Simulation summary

We ran optB86b-vdW on AlSiTe (R-3m) and found that its density ρ is 3.72 g/cm^3 and its energy relative to competing phases is 3 meV/atom.